{"compound": "N-covered Mo(211) at a coverage of 8.3 N atoms/nm², starting from the clean surface", "system": "0.97 nm² surface cell", "method": "RPBE//r2SCAN+rVV10", "remark": "a rebuilt layer, which a real surface needn't reach; r2SCAN+rVV10 missed its lab check on level shifts; r2SCAN+rVV10's magnetism here may be an artefact", "Φ [eV]": 4.33, "shift in work function (ΔΦ) caused by the surface modification [eV]": 0.40}